First-principles data

a free-standing (001) film of 6 cation layers cut from polar orthorhombic (Pca21) ZrO2, polar axis c, 1×2 cell, with 2 × (OH⁻ added on the positive face and H⁺ added on the negative face), doped with 1 Ti for Zr per 53 Å² cell, dopants in the middle layers | r²SCAN+rVV10 (remark: not checked against measurements) | average effective coordination number of Ti 5.0 | mean distance from Ti to its bonded neighbours 1.965 angstrom | mean net atomic charge of Ti from Bader analysis 2.32 e | mean Δ(bond vector) far from dopants 0.02 angstrom